Calculated properties

Task: estimate the HSE06 result for Cs₃TaSe₄ [#121].
Answer: E_f -1.2 eV atom⁻¹